Simulation summary

W2MoSi6 in Fmmm by MACE-MPA-0 (machine-learned potential) (remark: without LO-TO splitting) -> highest-frequency Γ mode without LO–TO splitting 397 1/cm
hexagonal MoVS4 in P-6m2 by LDA -> electronic density of states near the Fermi level (within about 0.4 eV) 0.365 states/eV per atom, spin polarization near EF -9.95 %, maximum spin magnetic moment on a single atom 0.512 μB
HfZrO4 in P21/c, (010) surface, 4.8 Å film by LDA -> calculated Eg (direct) 4.301 eV
zinc-blende InSb in F-43m, (110) face, film thickness 11.7 Å by PBE -> mean nearest-neighbour distance 2.860 Å, vertical distance between the film's topmost and bottommost nuclei 9.931 Å, shortest interatomic contact 2.841 Å
orthorhombic Ba6SiGeI4 in Fdd2 by PBE -> lowest ω_opt(Γ) (< 0 if imaginary) 26.03 1/cm
monoclinic W4S5Se3 in Cm, two-dimensional (2D) nanosheet, layer count 2 by PBE+D3(BJ) -> cleaving energy 0.61 J/m2
Sr2MgH6, (10-10) film, about 9 Å thick (on the ordered crystal's own axes), with Cl for the outermost H by PBEsol -> electron affinity 1.86 eV
NbN, thin (11-20)-oriented layer, thickness of about 9 Å, with substitution of the outermost Nb by Ga by LDA -> work function 4.91 eV